DFT results

1. zinc-blende ZnSe in F-43m, -2% biaxial strain in the (111) plane: DFT-PBE total energy per atom referenced to zero strain 7.314 meV atom⁻¹, average in-plane stress (tensile positive) -2.515 GPa
2. 3C-SiC, -2.4% uniaxial strain along [110], other dimensions held: MACE-MPA-0 (machine-learned potential) total energy per atom referenced to zero strain 9.245 meV atom⁻¹, σ (uniaxial, tension positive) -11.89 GPa
3. wurtzite ZnS in P63mc, +2.4% uniaxial strain along [0001]: DFT-PBE total energy per atom referenced to zero strain 4.142 meV atom⁻¹, σ (uniaxial, tension positive) 2.800 GPa